| Crystal | Space group | System | Method | Remark | Result |
|---|---|---|---|---|---|
| gas-phase reaction AlH2Et → AlH3 + C2H4 | - | - | ωB97M(2)//PBE0-D3(BJ) | the same calculation in ωB97M-V missed its lab check | enthalpy of activation, ΔH‡, at T = 298 K for one step 124.4 kJ/mol |
| hydroxylated m-HfO2(-111), OH_t = 2.3 nm⁻² and OH_br = 2.3 nm⁻² (t = terminal, br = bridging) | - | reaction O-H* + O-Hf(MeCp)2(OMe)* → (O)2Hf(MeCp)2* + MeOH (later ligand exchange; following O-H* + Hf(MeCp)2Me(OMe) → O-Hf(MeCp)2(OMe)* + CH4; the grafted Hf is bonded to one O of the surface), 1.31 nm² supercell | HSE06-D3(BJ)//r²SCAN+rVV10 | not checked against measurements | best-site reaction energy, products separated 1.62 eV |
| BH adsorbed on Cu(111) | - | - | RPBE//rev-vdW-DF2 | the same calculation in rev-vdW-DF2 missed its lab check | energy of formation from BH3(g) and H2(g) -0.01 eV |
| low-density amorphous InGaZnO4 (5.24 g/cm³) | - | Ga atom (bonded to 4 O at 1.82 to 1.92 Å), sample 4, generated by quenching, no defect introduced | HSE06 on r²SCAN geometries | such values missed their lab check; a learned potential made the glass | ⁷¹Ga quadrupolar coupling constant C_Q 22.1 MHz |
| Ru atom inserted into amorphous Ta3N5 | - | charge +4 e, most stable site in each amorphous cell, cell-averaged | r2SCAN | a learned potential made the glass | atoms-in-molecules (AIM) charge on Ru 1.33 e; total spin magnetic moment 2 Bohr magnetons |
| alpha-Al2O3 | - | nearest-neighbor O_i–O_i pair, charge +2, spin 1, about C1 symmetry, nucleus: O with 1 O at 1.38 Å and 2 Al at 1.83 to 1.87 Å, 3.19 Å from the atom with the most spin | DD-PBE0 on HSE06 geometries | - | a_iso(¹⁷O) -1.11 MHz; ¹⁷O anisotropic HFCC A_aniso (A∥ = A_iso + 2A_aniso) -6.41 MHz; nuclear quadrupole coupling constant of ¹⁷O -19.1 MHz; Voronoi spin population of the atom 0.040 electrons |
| CH2OH* dissociation to CHOH* + H* on Ni-terminated δ-Ni2Si(100) (cell axes ordered b < a < c) | - | - | RPBE//rev-vdW-DF2 | not checked against measurements | ΔE of reaction with adsorbates at infinite separation 0.24 eV |
| sinoite (Si2N2O) | - | nearest-neighbor C_N–C_N pair, charge +2, C1 symmetry, local vibrational mode: the highest of 2, shared by the defect's C and C | r2SCAN | its lab check passed, but had no case like this; the structure may be metastable in r2SCAN; may lie within the host's longitudinal optical band | ¹²C→¹³C isotope shift of the harmonic frequency with both defect C atoms substituted -45.4 cm-1; isotopic shift Δν in the harmonic approximation (³⁰Si relative to ²⁸Si at a site 1.75 Å from the C of the defect) -1.4 cm-1 |
| a-SiO2 slab with 4.1 surface OH per nm² | - | reaction O-H* + Ru(EtCp)2 → O-Ru(EtCp)* + EtCpH (Ru(EtCp)2 = bis(ethylcyclopentadienyl)ruthenium) at a full inhibitor layer of dichlorodimethylsilane (bound by SiMe2Cl2 + H* → SiC2H6Cl* + HCl; 2.8 per nm²), 1.45 nm² supercell, gas pressure 10 Pa | transition-state theory on r²SCAN+rVV10 | not checked against measurements; one patch of a glass that a learned potential made; the slab has a lower form; with estimated vibrations | log10(r_net / s⁻¹) per site at 150 °C, competing reactions neglected -24.5; log10(r_net / s⁻¹) per site at 250 °C, competing reactions neglected -20.4; log10(r_net / s⁻¹) per site at 350 °C, competing reactions neglected -17.6 |
| bare β-Si3N4(0001) | - | surface Si atom (bonded to 3 N, and to C of the adsorbate; 0.2 Å below the adsorbate-free surface's top heavy atom; one of 2 alike) beside reacted ZnEt2 (split into C2H5Zn (on N and Si) and C2H5 (on Si)), coverage 0.67 per nm² | r²SCAN+rVV10 | the surface is metastable, as it has a lower form; other products may be lower | distance from Si to its nearest bonded N neighbour 1.63 Å; longest Si–N bond length 1.81 Å; interatomic distance of the Si-C bond (substrate to adsorbate) 1.95 Å |
| Ru | P63/mmc | unsupported (10-10) film with a thickness of 3.05 nm, made, 26 atomic layers, both surfaces Ru-terminated and cleaved 0.78 Å above the next layer, T = 300 K, transport along [1-210] | PBEsol on rescaled r²SCAN geometries | not checked against measurements; functionals differ widely on its moments | conductance per unit width in the ballistic limit 49.0 G₀/nm; ballistic conductance per unit area 1.25 ×10¹⁵ S/m²; ballistic conductance per unit area normalised by its bulk value 0.851; (σ/τ)/(σ/τ)_bulk at equal constant τ 0.691; G↑/(G↑ + G↓) in the ballistic limit (↑ = majority spin) 50 % |
| bare Mo(110) | - | reaction [C2H5O]* + Hf(NMe2)4 → NMe2* + [C2H5O]Hf(NMe2)3 (Hf(NMe2)4 = tetrakis(dimethylamido)hafnium) at a full inhibitor layer of ethanol (bound by EtOH → C2H5O* + ½ H2; 5.9 per nm²), 1.54 nm² cell | rev-vdW-DF2//r²SCAN+rVV10 | not checked against measurements; an unconfirmed saddle | transition-state energy relative to the separated reactants 1.98 eV; reaction barrier from the adsorbed state 2.54 eV |